Relaxed structures from a DFT study of a free-standing (111) film of 6 cation layers cut from cubic (fluorite, Fm-3m) CeO2; 1×2 cell, bare, doped with 2 Y for Ce and 1 O vacancy per 102 Å² cell

They can include metastable forms, forms that only their symmetry keeps from distorting, and reference structures, such as a clean host or a free molecule. Many lattices were held, and may come from another functional. Learned potentials proposed many of the starting structures, and made any amorphous part.

A film (46 Ce, 95 O and 2 Y atoms), relaxed in r2SCAN+rVV10:
143
Lattice="7.6747 0 0 7.6747 13.293 0 0 0 31.2" pbc="T T F"
O 1.917 3.319 7.013
O 5.755 3.319 7.013
O 3.837 6.643 7.011
O 7.674 6.643 7.011
O 5.755 9.966 7.01
O 9.592 9.967 7.01
O 7.674 13.29 7.012
O 11.511 13.289 7.012
Ce 1.918 1.104 7.772
Ce 5.755 1.104 7.773
Ce 3.836 4.428 7.773
Ce 7.674 4.428 7.773
Ce 5.755 7.751 7.771
Ce 9.592 7.751 7.771
Ce 7.674 11.074 7.771
Ce 11.511 11.074 7.771
O 3.836 2.211 8.564
O 7.674 2.211 8.564
O 5.755 5.536 8.563
O 9.592 5.535 8.563
O 7.674 8.859 8.562
O 11.511 8.859 8.562
O 9.592 12.181 8.563
O 13.43 12.181 8.563
O 1.918 1.103 10.088
O 5.755 1.103 10.087
O 3.836 4.428 10.086
O 7.674 4.428 10.086
O 5.755 7.752 10.085
O 9.592 7.751 10.085
O 7.674 11.074 10.086
O 11.511 11.074 10.086
Ce 3.836 2.211 10.884
Ce 7.674 2.211 10.883
Ce 5.755 5.538 10.883
Ce 9.592 5.537 10.884
Ce 7.674 8.859 10.883
Ce 11.511 8.859 10.883
Ce 9.593 12.18 10.884
Ce 13.43 12.18 10.885
O 1.918 3.321 11.665
O 5.755 3.32 11.665
O 3.836 6.645 11.665
O 7.674 6.645 11.665
O 5.755 9.967 11.668
O 9.593 9.965 11.667
O 7.673 13.287 11.668
O 11.512 13.287 11.668
O 3.836 2.211 13.234
O 7.675 2.212 13.234
O 5.756 5.541 13.234
O 9.593 5.539 13.236
O 7.674 8.86 13.236
O 11.512 8.859 13.236
O 9.593 12.179 13.237
O 13.43 12.179 13.243
Ce 1.918 3.321 14.015
Ce 5.756 3.323 14.009
Ce 7.674 6.649 14.021
Ce 11.511 6.649 14.02
Ce 5.755 9.966 14.024
Ce 9.593 9.964 14.021
Ce 7.674 13.286 14.021
Ce 11.511 13.285 14.022
O 1.918 1.101 14.801
O 5.756 1.111 14.8
O 3.84 4.43 14.795
O 7.672 4.431 14.796
O 5.755 7.757 14.807
O 9.593 7.756 14.806
O 7.679 11.068 14.809
O 11.506 11.066 14.809
O 5.756 3.332 16.363
O 9.593 3.327 16.358
O 3.839 6.648 16.368
O 7.673 6.648 16.369
O 9.593 9.957 16.388
O 13.43 9.972 16.378
O 11.522 13.281 16.365
O 15.339 13.283 16.367
Ce 1.918 1.104 17.145
Ce 5.756 1.111 17.141
Ce 3.845 4.429 17.138
Ce 7.667 4.43 17.139
Ce 5.754 7.756 17.165
Ce 9.595 7.763 17.167
Ce 7.678 11.067 17.164
Ce 11.507 11.064 17.168
O 3.838 2.207 17.911
O 7.675 2.213 17.916
O 9.594 5.538 17.919
O 9.595 12.186 17.92
O 5.756 5.556 17.95
O 11.529 8.849 17.96
O 7.656 8.853 17.96
O 13.428 12.184 17.957
O 1.917 1.105 19.482
O 5.759 1.152 19.505
O 3.85 4.409 19.473
O 7.664 4.418 19.482
O 9.589 7.774 19.505
O 7.72 11.059 19.514
O 11.464 11.051 19.523
O 5.759 7.756 19.564
Ce 9.596 5.512 20.218
Ce 3.833 2.216 20.272
Ce 7.682 2.221 20.281
Ce 5.755 5.553 20.307
Ce 7.659 8.851 20.333
Ce 9.594 12.188 20.287
Ce 13.43 12.212 20.264
Ce 11.525 8.845 20.357
O 3.834 0.003 21.04
O 1.925 3.296 21.045
O 7.713 6.617 21.046
O 11.478 6.599 21.022
O 13.438 10.046 21.03
O 0.005 0.007 21.051
O 5.754 3.414 21.148
O 9.578 9.882 21.222
O 9.572 5.467 22.542
O 3.837 2.181 22.581
O 7.68 2.2 22.592
O 9.6 12.214 22.573
O 13.427 12.284 22.581
O 11.701 8.758 22.73
O 5.781 5.767 22.773
O 7.445 8.721 22.754
Y 11.353 6.541 23.242
Y 13.414 10.195 23.249
Ce 7.813 6.559 23.333
Ce 0.015 0.013 23.39
Ce 3.824 0.012 23.392
Ce 1.934 3.272 23.397
Ce 5.742 3.324 23.44
Ce 9.605 9.975 23.463
O 3.82 4.348 24.136
O 9.559 7.714 24.132
O 7.737 11.125 24.124
O 11.454 11.135 24.147
O 1.922 1.107 24.181
O 5.757 1.17 24.19
O 7.712 4.392 24.172

A film (46 Ce, 95 O and 2 Y atoms), relaxed in r2SCAN+rVV10:
143
Lattice="7.6747 0 0 7.6747 13.293 0 0 0 31.2" pbc="T T F"
O 1.918 3.321 7.015
O 5.756 3.321 7.015
O 3.837 6.644 7.014
O 7.674 6.644 7.014
O 5.756 9.968 7.013
O 9.593 9.968 7.013
O 7.674 13.291 7.014
O 11.512 13.291 7.014
Ce 1.918 1.106 7.774
Ce 5.755 1.106 7.775
Ce 3.837 4.429 7.775
Ce 7.674 4.429 7.775
Ce 5.756 7.753 7.773
Ce 9.593 7.752 7.774
Ce 7.674 11.076 7.773
Ce 11.512 11.076 7.773
O 3.836 2.213 8.566
O 7.675 2.213 8.566
O 5.756 5.537 8.565
O 9.593 5.537 8.565
O 7.674 8.86 8.564
O 11.512 8.86 8.564
O 9.593 12.184 8.564
O 13.43 12.183 8.565
O 1.918 1.105 10.09
O 5.756 1.105 10.089
O 3.837 4.429 10.088
O 7.674 4.429 10.088
O 5.756 7.753 10.087
O 9.593 7.753 10.087
O 7.674 11.076 10.087
O 11.511 11.076 10.087
Ce 3.836 2.213 10.886
Ce 7.675 2.213 10.886
Ce 5.756 5.538 10.885
Ce 9.593 5.537 10.886
Ce 7.674 8.861 10.885
Ce 11.512 8.861 10.885
Ce 9.593 12.183 10.885
Ce 13.43 12.183 10.886
O 1.918 3.321 11.668
O 5.756 3.321 11.668
O 3.837 6.646 11.666
O 7.675 6.646 11.667
O 5.756 9.97 11.668
O 9.593 9.968 11.667
O 7.673 13.289 11.67
O 11.513 13.289 11.67
O 3.836 2.212 13.237
O 7.676 2.212 13.237
O 5.756 5.541 13.235
O 9.593 5.539 13.238
O 7.674 8.861 13.236
O 11.513 8.861 13.236
O 9.593 12.182 13.237
O 13.431 12.182 13.244
Ce 1.919 3.322 14.021
Ce 5.756 3.323 14.013
Ce 7.675 6.648 14.02
Ce 11.512 6.648 14.02
Ce 5.756 9.968 14.024
Ce 9.593 9.967 14.019
Ce 7.675 13.288 14.023
Ce 11.512 13.288 14.023
O 1.919 1.101 14.805
O 5.756 1.111 14.804
O 3.84 4.431 14.798
O 7.672 4.431 14.798
O 5.756 7.758 14.805
O 9.593 7.757 14.802
O 7.681 11.07 14.809
O 11.506 11.07 14.809
O 1.919 3.324 16.364
O 5.756 3.33 16.368
O 3.839 6.65 16.366
O 7.673 6.65 16.366
O 9.594 9.961 16.383
O 13.431 9.975 16.374
O 11.522 13.282 16.371
O 15.341 13.282 16.371
Ce 5.756 1.112 17.145
Ce 3.846 4.431 17.145
Ce 7.667 4.431 17.145
Ce 1.919 1.102 17.153
Ce 5.756 7.755 17.159
Ce 9.594 7.762 17.158
Ce 7.681 11.068 17.163
Ce 11.506 11.068 17.163
O 3.837 2.209 17.92
O 7.676 2.209 17.92
O 9.594 5.539 17.916
O 5.756 5.561 17.948
O 9.594 12.18 17.93
O 7.657 8.856 17.953
O 11.531 8.856 17.953
O 13.431 12.181 17.96
O 1.919 1.091 19.493
O 5.757 1.139 19.507
O 3.851 4.414 19.482
O 7.663 4.414 19.482
O 9.594 7.788 19.483
O 7.719 11.054 19.526
O 11.469 11.054 19.526
O 5.757 7.772 19.553
Ce 9.594 5.514 20.222
Ce 3.832 2.222 20.282
Ce 7.682 2.222 20.282
Ce 5.757 5.558 20.325
Ce 7.665 8.841 20.322
Ce 11.523 8.841 20.322
Ce 9.594 12.183 20.307
Ce 13.431 12.213 20.258
O 1.919 3.29 21.036
O 7.718 6.632 21.011
O 11.47 6.632 21.011
O 5.757 3.4 21.138
O 13.432 10.046 21.053
O 7.676 13.292 21.064
O 11.512 13.292 21.065
O 9.594 9.86 21.229
O 9.594 5.454 22.526
O 3.829 2.194 22.588
O 7.685 2.194 22.588
O 9.594 12.196 22.602
O 13.431 12.246 22.592
O 5.757 5.733 22.725
O 7.429 8.761 22.75
O 11.759 8.762 22.75
Y 7.829 6.515 23.241
Y 11.359 6.515 23.241
Ce 13.431 10.154 23.325
Ce 3.821 0.04 23.396
Ce 7.691 0.039 23.396
Ce 1.919 3.299 23.403
Ce 5.757 3.376 23.436
Ce 9.593 9.896 23.47
O 9.594 7.804 24.095
O 1.919 1.099 24.187
O 5.756 1.137 24.17
O 3.818 4.361 24.158
O 7.696 4.361 24.158
O 7.675 11.109 24.159
O 11.513 11.109 24.158

A film (46 Ce, 95 O and 2 Y atoms), relaxed in r2SCAN+rVV10:
143
Lattice="7.6747 0 0 7.6747 13.293 0 0 0 31.2" pbc="T T F"
O 1.932 3.306 6.982
O 5.77 3.306 6.982
O 3.851 6.629 6.981
O 7.688 6.629 6.982
O 5.769 9.952 6.981
O 9.607 9.952 6.981
O 7.688 13.276 6.982
O 11.525 13.275 6.982
Ce 1.932 1.09 7.742
Ce 5.769 1.09 7.742
Ce 3.851 4.414 7.741
Ce 7.688 4.414 7.742
Ce 5.769 7.737 7.742
Ce 9.607 7.737 7.742
Ce 7.688 11.059 7.741
Ce 11.525 11.059 7.742
O 3.851 2.198 8.532
O 7.688 2.198 8.533
O 5.769 5.522 8.532
O 9.607 5.522 8.532
O 7.688 8.845 8.532
O 11.526 8.845 8.532
O 9.606 12.167 8.532
O 13.445 12.167 8.532
O 1.932 1.09 10.055
O 5.769 1.09 10.055
O 3.851 4.415 10.055
O 7.688 4.415 10.055
O 5.77 7.737 10.055
O 9.606 7.737 10.056
O 7.688 11.06 10.056
O 11.525 11.06 10.055
Ce 3.851 2.199 10.851
Ce 7.688 2.199 10.853
Ce 5.769 5.523 10.853
Ce 9.607 5.523 10.853
Ce 7.688 8.845 10.854
Ce 11.526 8.844 10.855
Ce 9.606 12.166 10.852
Ce 13.444 12.166 10.853
O 1.931 3.307 11.634
O 5.769 3.307 11.634
O 3.851 6.631 11.636
O 7.688 6.631 11.637
O 5.768 9.951 11.637
O 9.608 9.951 11.637
O 7.688 13.276 11.636
O 11.525 13.274 11.634
O 3.85 2.2 13.202
O 7.688 2.201 13.207
O 5.768 5.523 13.205
O 9.608 5.524 13.205
O 7.688 8.845 13.207
O 11.525 8.842 13.212
O 9.606 12.166 13.204
O 13.445 12.166 13.204
Ce 1.934 3.308 13.985
Ce 5.767 3.308 13.985
Ce 3.851 6.629 13.993
Ce 7.688 6.634 13.987
Ce 5.769 9.951 13.994
Ce 9.607 9.952 13.993
Ce 7.688 13.274 13.987
Ce 11.525 13.272 13.98
O 1.935 1.089 14.766
O 5.765 1.088 14.765
O 3.85 4.414 14.774
O 7.688 4.424 14.768
O 5.775 7.734 14.777
O 9.602 7.735 14.777
O 7.689 11.059 14.776
O 11.525 11.061 14.772
O 1.93 3.308 16.33
O 5.769 3.308 16.328
O 3.852 6.634 16.337
O 5.767 9.95 16.341
O 9.611 9.951 16.342
O 7.687 13.274 16.333
O 11.524 13.273 16.333
O 7.688 6.631 16.359
Ce 1.946 1.085 17.11
Ce 5.753 1.085 17.107
Ce 3.851 4.403 17.127
Ce 7.687 4.427 17.105
Ce 5.768 7.736 17.133
Ce 9.61 7.738 17.131
Ce 7.689 11.069 17.127
Ce 11.525 11.06 17.132
O 3.849 2.204 17.897
O 7.684 2.197 17.874
O 5.739 5.506 17.914
O 9.638 5.511 17.911
O 11.528 8.843 17.911
O 7.689 8.873 17.915
O 9.606 12.166 17.905
O 13.444 12.163 17.903
O 1.936 1.099 19.449
O 5.756 1.093 19.443
O 7.693 4.425 19.421
O 5.79 7.72 19.47
O 9.594 7.724 19.467
O 7.689 11.121 19.518
O 11.524 11.076 19.482
O 3.846 4.35 19.565
Ce 7.677 2.203 20.132
Ce 3.851 2.186 20.312
Ce 5.777 5.512 20.282
Ce 9.606 5.516 20.269
Ce 11.528 8.839 20.251
Ce 7.69 8.852 20.265
Ce 9.603 12.178 20.283
Ce 13.443 12.172 20.276
O 3.85 -0.001 21.033
O 3.853 6.633 21.011
O 5.767 9.937 21.029
O 9.611 9.944 21.038
O 7.681 0.145 21.148
O 5.925 3.242 21.137
O 7.7 6.604 21.054
O 9.442 3.241 21.156
O 3.836 2.239 22.58
O 5.746 5.582 22.564
O 9.659 5.565 22.565
O 7.687 8.82 22.56
O 11.529 8.822 22.566
O 9.61 12.13 22.574
O 13.424 12.108 22.565
Y 11.531 13.267 23.24
Ce 7.692 6.635 23.341
Ce 2.036 3.384 23.45
Y 5.657 3.399 23.38
Ce 3.864 6.656 23.378
Ce 5.741 9.938 23.384
Ce 9.634 9.948 23.384
Ce 7.659 13.153 23.449
O 1.691 1.232 23.941
O 6.04 1.196 23.895
O 7.732 4.251 23.928
O 9.591 7.733 24.144
O 11.517 10.991 24.138
O 3.843 4.487 24.219
O 5.787 7.738 24.155
O 7.677 11.005 24.182

A film (46 Ce, 95 O and 2 Y atoms), relaxed in r2SCAN+rVV10:
143
Lattice="7.6747 0 0 7.6747 13.293 0 0 0 31.2" pbc="T T F"
O 0.006 0.005 6.99
O 3.844 0.005 6.99
O 1.925 3.327 6.99
O 5.762 3.327 6.99
O 3.844 6.65 6.991
O 7.681 6.649 6.991
O 5.762 9.974 6.99
O 9.6 9.973 6.99
Ce 5.762 1.113 7.75
Ce 7.681 11.082 7.749
Ce 11.518 11.082 7.749
Ce 1.925 1.112 7.751
Ce 3.844 4.434 7.751
Ce 7.681 4.435 7.751
Ce 5.762 7.758 7.751
Ce 9.6 7.758 7.751
O 3.844 2.22 8.542
O 7.681 2.22 8.542
O 5.762 5.541 8.543
O 9.6 5.542 8.542
O 7.681 8.866 8.54
O 11.518 8.866 8.541
O 9.6 12.19 8.539
O 13.437 12.19 8.539
O 1.925 1.112 10.065
O 5.762 1.112 10.065
O 3.843 4.434 10.067
O 7.681 4.434 10.066
O 5.762 7.757 10.064
O 9.599 7.757 10.064
O 7.681 11.083 10.063
O 11.518 11.083 10.063
Ce 3.844 2.22 10.864
Ce 7.68 2.22 10.864
Ce 5.762 5.541 10.864
Ce 9.599 5.541 10.863
Ce 7.681 8.866 10.86
Ce 11.518 8.866 10.861
Ce 9.6 12.19 10.86
Ce 13.437 12.19 10.859
O 0.006 0.005 11.644
O 3.844 0.005 11.645
O 1.923 3.325 11.647
O 5.763 3.325 11.648
O 7.68 6.649 11.645
O 3.844 6.65 11.644
O 5.762 9.975 11.641
O 9.6 9.974 11.641
O 3.844 2.217 13.217
O 7.681 2.216 13.223
O 5.761 5.54 13.216
O 9.6 5.54 13.213
O 7.682 8.869 13.21
O 11.518 8.869 13.211
O 9.6 12.191 13.21
O 13.438 12.192 13.211
Ce 0.007 0.004 13.996
Ce 3.844 0.005 13.994
Ce 1.924 3.326 14.002
Ce 5.763 3.328 14.006
Ce 3.842 6.649 13.996
Ce 7.682 6.649 13.994
Ce 5.763 9.976 13.989
Ce 9.599 9.973 13.993
O 1.932 1.102 14.785
O 5.756 1.107 14.788
O 3.841 4.43 14.784
O 7.683 4.438 14.784
O 5.764 7.762 14.77
O 9.598 7.757 14.773
O 7.683 11.086 14.778
O 11.518 11.089 14.776
O 0.006 0.01 16.345
O 1.92 3.309 16.347
O 3.848 6.645 16.333
O 7.676 6.654 16.346
O 5.768 9.989 16.33
O 9.597 9.984 16.337
O 3.846 0.001 16.374
O 5.767 3.318 16.355
Ce 1.923 1.108 17.132
Ce 5.765 1.114 17.135
Ce 3.833 4.449 17.136
Ce 7.69 4.445 17.145
Ce 9.595 7.747 17.132
Ce 5.768 7.761 17.113
Ce 7.683 11.074 17.12
Ce 11.519 11.079 17.12
O 3.839 2.24 17.928
O 7.686 2.213 17.932
O 5.754 5.544 17.905
O 9.605 5.529 17.888
O 7.675 8.893 17.9
O 11.527 8.866 17.858
O 9.564 12.175 17.932
O 13.477 12.176 17.938
O 5.809 7.749 19.449
O 9.555 7.77 19.443
O 11.518 11.115 19.442
O 1.943 1.09 19.484
O 5.745 1.099 19.487
O 3.862 4.486 19.523
O 7.659 4.451 19.489
O 7.689 11.017 19.591
Y 11.516 8.852 20.087
Ce 3.836 2.248 20.245
Ce 7.687 2.239 20.244
Ce 5.75 5.562 20.238
Y 9.606 5.567 20.24
Ce 7.702 8.822 20.252
Ce 9.618 12.168 20.264
Ce 13.423 12.167 20.263
O 7.683 0.016 21.057
O 1.924 3.298 21.063
O 5.761 3.315 21.071
O 7.677 6.663 21.106
O 11.518 13.275 21.091
O 11.531 6.82 21.192
O 9.768 9.904 21.206
O 13.278 9.908 21.195
O 3.848 2.198 22.583
O 7.676 2.226 22.61
O 5.789 5.496 22.599
O 9.579 5.495 22.606
O 7.685 8.894 22.619
O 9.566 12.227 22.607
O 13.47 12.23 22.606
Ce 3.842 0.039 23.336
Ce 1.919 3.314 23.345
Ce 7.703 6.597 23.288
Ce 7.682 0.053 23.36
Ce 5.769 3.306 23.368
Ce 3.838 6.502 23.364
Ce 5.854 10.041 23.386
Ce 9.506 10.044 23.396
O 5.539 7.877 23.929
O 9.793 7.858 23.943
O 11.517 10.878 23.962
O 1.944 1.118 24.142
O 5.744 1.121 24.153
O 3.85 4.384 24.157
O 7.682 4.475 24.152
O 7.682 11.115 24.21

A film (46 Ce, 95 O and 2 Y atoms), relaxed in r2SCAN+rVV10:
143
Lattice="7.6747 0 0 7.6747 13.293 0 0 0 31.2" pbc="T T F"
O 3.833 0.002 6.979
O 7.67 0.002 6.979
O 5.751 3.325 6.979
O 9.589 3.325 6.98
O 7.67 6.649 6.978
O 11.507 6.649 6.979
O 9.589 9.972 6.978
O 13.426 9.972 6.978
Ce 1.914 1.109 7.739
Ce 5.751 1.11 7.738
Ce 3.833 4.434 7.739
Ce 7.67 4.434 7.739
Ce 5.751 7.757 7.739
Ce 9.588 7.757 7.738
Ce 7.67 11.079 7.739
Ce 11.507 11.079 7.739
O 3.833 2.217 8.529
O 7.67 2.218 8.529
O 5.752 5.542 8.529
O 9.588 5.542 8.529
O 7.67 8.864 8.529
O 11.507 8.865 8.529
O 9.59 12.186 8.53
O 13.425 12.186 8.529
O 1.913 1.109 10.051
O 5.752 1.109 10.051
O 3.833 4.435 10.052
O 7.67 4.434 10.053
O 5.751 7.757 10.051
O 9.588 7.757 10.051
O 7.67 11.079 10.052
O 11.508 11.078 10.055
Ce 3.833 2.218 10.845
Ce 7.67 2.217 10.848
Ce 9.588 5.544 10.849
Ce 13.426 12.185 10.849
Ce 5.752 5.544 10.851
Ce 7.67 8.863 10.85
Ce 11.507 8.864 10.851
Ce 9.589 12.184 10.851
O 3.833 0.004 11.631
O 5.75 3.326 11.629
O 9.59 3.325 11.628
O 7.67 6.652 11.633
O 11.507 6.652 11.631
O 5.755 9.969 11.634
O 9.585 9.967 11.634
O 15.344 13.291 11.631
O 3.833 2.221 13.199
O 7.67 2.218 13.196
O 5.75 5.544 13.201
O 9.59 5.544 13.198
O 7.67 8.86 13.212
O 11.507 8.869 13.202
O 9.596 12.18 13.199
O 13.419 12.182 13.2
Ce 3.833 0.002 13.978
Ce 7.67 -0.001 13.978
Ce 5.748 3.327 13.977
Ce 9.592 3.325 13.973
Ce 7.672 6.656 13.993
Ce 11.505 6.653 13.983
Ce 9.586 9.964 13.994
Ce 13.429 9.968 13.989
O 1.915 1.101 14.753
O 5.751 1.106 14.757
O 3.831 4.444 14.771
O 7.672 4.435 14.754
O 5.738 7.758 14.776
O 9.601 7.753 14.779
O 7.672 11.083 14.758
O 11.506 11.077 14.784
O 3.834 0.029 16.34
O 7.669 0.001 16.321
O 1.92 3.306 16.309
O 5.746 3.314 16.317
O 7.665 6.664 16.325
O 5.785 9.967 16.338
O 9.555 9.963 16.348
O 11.511 6.649 16.354
Ce 1.909 1.11 17.102
Ce 5.757 1.115 17.106
Ce 7.677 4.427 17.076
Ce 3.823 4.454 17.117
Ce 5.732 7.753 17.133
Ce 7.671 11.081 17.116
Ce 11.507 11.083 17.109
Ce 9.607 7.738 17.161
O 9.571 5.513 17.842
O 11.516 8.904 17.849
O 7.674 2.199 17.88
O 3.83 2.279 17.932
O 5.77 5.527 17.858
O 9.583 12.194 17.883
O 13.434 12.193 17.888
O 7.66 8.805 17.977
O 7.653 4.396 19.423
O 1.919 1.11 19.454
O 5.747 1.115 19.458
O 9.706 7.687 19.544
O 7.675 11.077 19.451
O 11.505 11.135 19.453
O 3.845 4.588 19.563
O 5.612 7.66 19.559
Ce 7.676 2.2 20.238
Ce 3.825 2.252 20.228
Ce 5.827 5.497 20.185
Y 9.478 5.484 20.169
Ce 7.689 8.831 20.243
Y 11.492 9.003 20.171
Ce 9.589 12.19 20.238
Ce 13.428 12.187 20.24
O 5.78 3.312 21.044
O 9.561 3.302 21.039
O 7.655 6.603 21.046
O 5.771 9.998 21.041
O 9.572 10.008 21.047
O 3.832 0.039 21.053
O 7.673 13.29 21.052
O 11.501 8.572 22.443
O 3.84 2.267 22.537
O 5.509 5.64 22.456
O 9.842 5.658 22.458
O 7.68 8.821 22.532
O 7.666 2.213 22.588
O 9.607 12.207 22.579
O 13.41 12.209 22.577
Ce 3.831 0.022 23.324
Ce 5.722 3.332 23.322
Ce 1.949 3.352 23.292
Ce 7.682 6.683 23.312
Ce 5.746 9.928 23.298
Ce 9.596 9.939 23.309
Ce 7.674 13.29 23.34
Ce 11.49 6.654 23.598
O 7.675 4.543 23.955
O 11.508 10.926 24.023
O 7.673 11.053 24.048
O 1.951 1.138 24.082
O 5.718 1.145 24.097
O 3.835 4.38 24.222
O 5.798 7.769 24.186
O 9.54 7.766 24.208

A film (46 Ce, 95 O and 2 Y atoms), relaxed in r2SCAN+rVV10:
143
Lattice="7.6747 0 0 7.6747 13.293 0 0 0 31.3" pbc="T T F"
O 1.935 3.317 7.025
O 5.772 3.317 7.025
O 3.853 6.639 7.027
O 7.691 6.64 7.026
O 5.772 9.963 7.025
O 9.609 9.964 7.025
O 7.691 13.288 7.025
O 11.528 13.288 7.024
Ce 1.935 1.103 7.785
Ce 5.772 1.103 7.785
Ce 3.853 4.425 7.787
Ce 7.691 4.425 7.786
Ce 5.772 7.748 7.785
Ce 9.609 7.748 7.786
Ce 7.691 11.072 7.784
Ce 11.528 11.073 7.783
O 3.853 2.209 8.577
O 7.691 2.211 8.577
O 5.773 5.531 8.577
O 9.609 5.531 8.577
O 7.691 8.856 8.576
O 11.528 8.856 8.575
O 9.61 12.18 8.575
O 13.446 12.18 8.574
O 1.934 1.102 10.1
O 5.773 1.101 10.1
O 3.853 4.423 10.101
O 7.691 4.423 10.102
O 5.772 7.747 10.099
O 9.609 7.747 10.099
O 7.691 11.073 10.098
O 11.528 11.072 10.098
Ce 3.853 2.208 10.9
Ce 7.691 2.21 10.898
Ce 5.773 5.531 10.898
Ce 9.609 5.531 10.899
Ce 7.69 8.855 10.897
Ce 11.528 8.856 10.894
Ce 9.61 12.18 10.895
Ce 13.446 12.179 10.896
O 1.935 3.315 11.684
O 5.771 3.314 11.682
O 3.853 6.638 11.679
O 7.691 6.641 11.681
O 5.773 9.964 11.676
O 9.608 9.965 11.676
O 7.691 13.288 11.681
O 11.527 13.287 11.679
O 5.773 5.529 13.248
O 11.529 8.858 13.242
O 9.611 12.181 13.247
O 13.444 12.179 13.246
O 3.852 2.204 13.258
O 7.69 2.208 13.253
O 9.608 5.529 13.252
O 7.69 8.859 13.251
Ce 1.935 3.317 14.042
Ce 5.771 3.315 14.038
Ce 3.855 6.637 14.025
Ce 7.689 6.64 14.035
Ce 5.769 9.963 14.03
Ce 9.612 9.965 14.025
Ce 7.69 13.289 14.027
Ce 11.528 13.283 14.036
O 1.929 1.096 14.824
O 5.776 1.09 14.821
O 3.855 4.423 14.816
O 7.688 4.423 14.822
O 5.766 7.746 14.809
O 9.616 7.752 14.805
O 7.689 11.084 14.809
O 11.529 11.07 14.819
O 1.937 3.306 16.39
O 5.769 3.297 16.381
O 3.849 6.636 16.375
O 7.696 6.641 16.377
O 5.777 9.973 16.375
O 9.603 9.978 16.368
O 7.692 13.287 16.406
O 11.526 13.289 16.387
Ce 9.631 7.749 17.149
Ce 7.689 11.081 17.141
Ce 1.938 1.103 17.171
Ce 5.767 1.097 17.168
Ce 3.863 4.428 17.176
Ce 7.681 4.442 17.175
Ce 5.751 7.735 17.167
Ce 11.528 11.047 17.176
O 5.771 5.516 17.922
O 9.612 5.531 17.941
O 7.698 8.863 17.91
O 11.52 8.872 17.922
O 3.857 2.202 17.965
O 7.686 2.23 17.968
O 9.637 12.165 17.974
O 13.417 12.164 17.969
O 1.92 1.087 19.524
O 5.785 1.079 19.52
O 3.836 4.436 19.525
O 9.615 7.737 19.485
O 5.774 7.758 19.476
O 7.685 11.082 19.476
O 7.712 4.481 19.56
O 11.53 11.029 19.632
Ce 7.679 8.831 20.151
Ce 3.861 2.229 20.281
Ce 7.684 2.237 20.281
Ce 9.614 5.547 20.274
Y 5.77 5.553 20.274
Y 11.54 8.817 20.293
Ce 9.614 12.158 20.299
Ce 13.439 12.158 20.299
O 3.854 0.014 21.099
O 1.939 3.305 21.107
O 5.77 3.287 21.099
O 3.851 6.648 21.143
O 7.688 13.258 21.124
O 7.704 6.811 21.233
O 5.954 9.894 21.243
O 9.421 9.895 21.236
O 3.85 2.213 22.648
O 7.698 2.189 22.617
O 5.769 5.486 22.644
O 9.624 5.487 22.638
O 9.651 12.214 22.644
O 13.403 12.211 22.645
O 11.528 8.908 22.676
Ce 3.875 6.606 23.29
Ce 0.015 0.028 23.365
Ce 3.856 0.045 23.406
Ce 1.949 3.296 23.406
Ce 5.763 3.306 23.382
Ce 7.687 6.478 23.44
Ce 9.71 10.034 23.442
Ce 13.342 10.038 23.451
O 5.981 7.855 23.973
O 9.371 7.871 23.966
O 7.688 10.867 24
O 1.916 1.109 24.189
O 5.795 1.105 24.178
O 7.699 4.371 24.214
O 3.856 4.457 24.172
O 11.528 11.115 24.276
